Simulation summary

Q: What does r²SCAN give for V2ReRu (space group P4/mmm, no. 123)?
A: The abs(m_spin) on V (SOC) is 0.41 μB, the abs(m_spin) on Re (SOC) is 0.18 μB and the net spin magnetic moment including spin–orbit interaction is 0.62 μB per formula unit.

Q: What does HSE give for NaLiMgF4 (space group Imma)?
A: The computed smallest direct band-gap energy Eg,dir is 8.89 eV and the computed energy gap including spin-orbit interaction is 8.81 eV.

Task: estimate the r²SCAN result for Mg3Ir (space group P63cm).
Answer: imaginary part of the interband dielectric function at 0.5 eV 50, imaginary part of the interband dielectric function at 0.75 eV 48, imaginary part of the interband dielectric function at 1 eV 31, imaginary part of the interband dielectric function at 1.25 eV 26, imaginary part of the interband dielectric function at 1.5 eV 22 and imaginary part of the interband dielectric function at 2 eV 17

Task: estimate the r²SCAN result for LiAg2AlF6 (space group Fm-3m, no. 225).
Answer: mean Bader atomic volume of lithium 2.9 Å^3, mean Bader atomic volume of silver 17.1 Å^3, mean Bader atomic volume of aluminum 3.0 Å^3 and mean Bader atomic volume of fluorine 11.8 Å^3

Q: What does r²SCAN+rVV10 give for Ba2SmInS5 (space group Cmc21, no. 36)?
A: The mean Bader atomic volume of barium is 26.0 Å^3, the mean Bader atomic volume of samarium is 17.9 Å^3, the mean Bader atomic volume of indium is 18.0 Å^3 and the mean Bader atomic volume of sulfur is 30.8 Å^3.

Task: estimate the r²SCAN result for La2ScRh4Ga3 (space group P-4m2).
Answer: mean net atomic charge of La from Bader analysis 1.55 e, mean net atomic charge of Sc from Bader analysis 1.48 e, mean net atomic charge of Rh from Bader analysis -1.18 e and mean net atomic charge of Ga from Bader analysis 0.04 e

Q: What does r²SCAN+U give for CsCr(PO4)2 (space group C2/m, no. 12)?
A: The size of the Cr NMR quadrupolar coupling CQ is 17.9 MHz, the maximum chromium nuclear quadrupole resonance (NQR) frequency is 9.54 MHz, the Vzz at the P nucleus is -4.10 ×10²¹ V/m² and the asymmetry parameter η of the P EFG tensor is 0.17.

Task: estimate the r²SCAN result for RaBi2F12 (space group P1, no. 1).
Answer: V/N 16.9 Å^3/atom

Q: What does r²SCAN give for ScRu5Ga6 (space group Immm)?
A: The number of 4p electrons per gallium atom in filled states is 2.0 and the gallium 4p band centre (filled states only, Fermi level at zero) is -4.04 eV.

Q: What does r²SCAN give for BaAg2In2 (space group I4/mmm, no. 139)?
A: The unscreened plasma energy of the conduction electrons is 4.30 eV, the lowest bare plasma energy over all polarisations is 4.11 eV, the lowest plasmon excitation energy is 9.45 eV, the plasmonic quality factor −ε1/ε2 at 633 nm is 0.60, the percentage of solar radiation absorbed by an opaque slab is 36 % and the visible light transmittance of a 10 nm film is 31 %.

Q: What does r²SCAN give for C15 ZrZn2 (space group Fd-3m, no. 227)?
A: The on-site magnetic moment m_Zr is 0.70 μB.

Task: estimate the HSE result for La8GeTe4S3 (space group R-3m).
Answer: computed band gap 0.00 eV